Simulation summary

AgPtZr4 (P4/mmm, #123), neutral Zr antisite on the Ag site (Zr_Ag), 24-site supercell, all Δμ = 0 relative to the elemental phases; r²SCAN+SOC; energy of formation: 1.0 eV
H3Sn2PCO3Cl2 (P-1, #2), N replacing C (N_C), 1 in every 4 substituted; HSE06 (remark: doubtful: it includes the strain energy of another functional's geometry); ΔE_sub: 1.4 eV